Cs2Bi3 [Fmmm] by r2SCAN+rVV10 → interband imaginary permittivity ε″ at 0.5 eV 7.4, interband imaginary permittivity ε″ at 0.75 eV 11, interband imaginary permittivity ε″ at 1 eV 12, interband imaginary permittivity ε″ at 1.25 eV 8.8, interband imaginary permittivity ε″ at 1.5 eV 14, interband imaginary permittivity ε″ at 2 eV 6.2
ScPdAl4 [Cmcm] by DFT (r2SCAN) → interband imaginary permittivity ε″ at 0.5 eV 53, interband imaginary permittivity ε″ at 0.75 eV 40, interband imaginary permittivity ε″ at 1 eV 36, interband imaginary permittivity ε″ at 1.25 eV 34, interband imaginary permittivity ε″ at 1.5 eV 36, interband imaginary permittivity ε″ at 2 eV 29
Sc6AgGa5 [Cmmm] by DFT (r2SCAN) → interband imaginary permittivity ε″ at 3 eV 14, interband imaginary permittivity ε″ at 5 eV 8.9
ordered Ta0.75Nb0.25 [P4/mmm] by DFT (r2SCAN) → interband imaginary permittivity ε″ at 0.5 eV 12, interband imaginary permittivity ε″ at 0.75 eV 5.9, interband imaginary permittivity ε″ at 1 eV 6.4, interband imaginary permittivity ε″ at 1.25 eV 7.9, interband imaginary permittivity ε″ at 1.5 eV 7.9, interband imaginary permittivity ε″ at 2 eV 7.1